First-principles data

## AgCu4 in C2/m, (001) surface, 8.2 Å film
r²SCAN results
remark: doubtful
density of electronic states g(E) within roughly 0.2 eV on either side of the Fermi level: 0.349 states/eV per atom

## ZnCuHf in P-62m, hexagonal
PET-OMAD-S (machine-learned potential) results
V/N: 15 Å³ per atom

## Sn2Zn3Au2 in P6_3/mmc, hexagonal, gold-site copper (Cu_Au) (11-fold site), 1 in 12
r²SCAN results
substitutional energy: 0.4 eV

## zinc aluminate spinel, zinc-site scandium (Sc_Zn), 1 in 8
r2SCAN+rVV10 results
substitutional energy: -0.9 eV

## GaZn2CuY4 in R-3m, rhombohedral, (11-20) face, 9.9 Å film
GGA-PBEsol results
calculated energy gap: 0.0 eV

## BiSr2F2, (101) thin film, about 8 Å thick (on the ordered crystal's own axes), with Cl for the outermost F
r²SCAN results
calculated energy gap: 0.0 eV

## D88 Zr5Si3, silicon-site gallium (Ga_Si), 1 in 12
r2SCAN+rVV10+SOC results
density of electronic states g(E) within roughly 0.4 eV on either side of the Fermi level: 0.480 states/eV per atom

## In3Sc2YN6 in P4/mmm, tetragonal, neutral nitrogen vacancy defect (v_N) (next to 6 In), 48-atom cell, from the pure elements
HSE results
remark: doubtful: it includes the strain energy of another functional's geometry
defect formation enthalpy ΔHf: 1.8 eV

## ErTiSi in P4/nmm
PBEsol+DMFT results
largest long-lived d-shell local moment in the paramagnetic state: 0.295 μ_B
largest instantaneous d-shell moment m_inst: 1.654 μ_B
mass enhancement factor: 1.203

## FeNaCs2Br6 in I4/mmm, tetragonal, neutral interstitial helium (He_i), 30-atom cell
GGA-PBEsol results
remark: not the ground state
largest displacement of a host atom: 0.165 Å

## In4AuTi5 in P4/mmm, tetragonal, (101) face, 11.7 Å film
r2SCAN+SOC results
remark: doubtful: it includes the strain energy of another functional's geometry
γ_surf: 1.7 J/m²

## Li8O2BrCl3 in Amm2
HSE results
average distance from Cl to its 9 nearest neighbors: 2.715 Å